Computed values

| formula | symmetry | case | functional | remark | result |
|---|---|---|---|---|---|
| Cs2NiF5 | P4/mmm | -3.6% uniaxial strain along [001] | HSE06 | - | frequency of the highest optical mode at Γ in the computed cell 573.5 cm-1; highest spin moment of any atom 0.871 Bohr magnetons; strain energy per atom 5.554 meV/atom; uniaxial stress (tension positive) -2.396 GPa |
| CrAuSe₄ | P2/m | - | r2SCAN+rVV10 | - | highest spin moment of any atom 2.971 Bohr magnetons |
| ZrFe3Co2 | Imm2 | - | MS1 | - | net magnetic moment μ 1.67 Bohr magnetons per atom |
| Cd₄ZnSeTe₄ | I4̄m2 | -2.25% biaxial strain in the (001) plane | HSE06 | without LO-TO splitting | highest optical phonon frequency at Γ 191 cm-1 |
| RbPS₂ | Cc | - | MS2 | doubtful: it includes the strain energy of another functional's geometry | formation energy from the elements -0.71 eV atom⁻¹ |
| BaInGe | C2/m | - | mBEEF | - | DOS near E_F (about ±0.2 eV) 0.134 states/eV per atom |
| B2 FeSi | - | +2% biaxial strain in the (110) plane | TPSS | doubtful | average band velocity magnitude at E_F 1.488 10⁵ m/s |
| Sn₃Ge₈Si | P3m1 | - | GFN1-xTB (tight binding) | without LO-TO splitting | highest optical phonon frequency at Γ 321 cm-1 |
| SrIrZn₂ | R3m | - | TM | - | DOS near E_F (about ±0.2 eV) 0.498 states/eV per atom; average band velocity magnitude at E_F 4.259 10⁵ m/s |
| BaLaF₅ | C2/c | - | SevenNet-l3i5 (machine-learned potential) | - | formation energy from the elements -4.10 eV atom⁻¹ |
| Ta2Ti4CN2 | C2 | - | SevenNet-0 (machine-learned potential) | - | isotropic shear modulus μ (Hill approximation) 86.21 GPa; E_VRH 230.1 GPa; Poisson's ratio (Voigt–Reuss–Hill average) 0.335; polycrystalline longitudinal elastic wave velocity v_l 6.412 km/s; speed of sound (shear waves, polycrystal) 3.196 km/s; elastic Debye temperature θ_D 454.4 K |
| Ag5Al | P4/mmm | +0.75% uniaxial strain along [100] | r2SCAN | - | unit-cell parameter c 11.90 angstrom; calculated density 9.249 g/cm³; mean nearest-neighbor separation 2.833 angstrom; shortest Ag–neighbor distance in the first coordination shell 2.770 angstrom; largest Ag–ligand distance in the first coordination shell 2.935 angstrom; strain averaged over the two transverse directions -0.275 % |
| In₂Ga₂BAs₅ | I4̄m2 | - | PBEsol | - | average volume per atom 22.7 Å^3/atom |
| NbTaW₂Si₂ | Fmm2 | - | HSE06 | - | softest optical mode frequency at q = 0 (negative if unstable) 85.04 cm-1 |
| AlNbMo₄ | P3̄m1 | - | PBEsol | without LO-TO splitting | highest optical phonon frequency at Γ 379 cm-1 |
| Ti4RhPd | P4/mmm | -3% biaxial strain in the (001) plane | HSE06 | - | average volume per atom 15.3 Å^3/atom |